Computed values

1. TaAs [P63mc]: rev-vdW-DF2 near-Fermi-level density of states (DOS, window half-width ≈ 0.2 eV) 1.140 states/eV per atom, ⟨vF⟩ 4.228 10⁵ m/s, energy difference ΔE with respect to the I41md phase 732.0 meV/atom
2. Ti2AgAl [P4/mmm], on the lattice of Ti2RuAl: MS2 near-Fermi-level density of states (DOS, window half-width ≈ 0.2 eV) 0.987 states/eV per atom, ⟨vF⟩ 1.900 10⁵ m/s
3. hexagonal titanium indium bismuth arsenide (TiIn2Bi2As) [P-6m2, #187], at a pressure of 1 GPa: DFT-LDA near-Fermi-level density of states (DOS, window half-width ≈ 0.2 eV) 0.587 states/eV per atom, electron spin polarization in an energy window around EF 66.29 %, maximum spin magnetic moment on a single atom 0.925 μ_B
4. trigonal Fe-Pt-Ni compound FePtNi4 [P3m1, #156], biaxial ε∥ = +0.5%, (0001) plane: GGA-PBE near-Fermi-level density of states (DOS, window half-width ≈ 0.2 eV) 1.403 states/eV per atom, electron spin polarization in an energy window around EF -73.64 %, maximum spin magnetic moment on a single atom 2.579 μ_B
5. hexagonal La-Cu compound LaCu2 [P6/mmm, #191], at a pressure of 3 GPa: WC near-Fermi-level density of states (DOS, window half-width ≈ 0.2 eV) 0.605 states/eV per atom, ⟨vF⟩ 5.305 10⁵ m/s
6. trigonal Pt-Cu-Al compound PtCuAl [P3m1, #156], same cell size and shape as CoCuAl: GGA-PBE near-Fermi-level density of states (DOS, window half-width ≈ 0.2 eV) 0.454 states/eV per atom
7. orthorhombic TaNbW2C2N2 [Pmm2, #25]: GGA-PBEsol near-Fermi-level density of states (DOS, window half-width ≈ 0.2 eV) 0.142 states/eV per atom
8. B19 MoIr [Pmma]: r²SCAN near-Fermi-level density of states (DOS, window half-width ≈ 0.2 eV) 0.631 states/eV per atom, ⟨vF⟩ 5.817 10⁵ m/s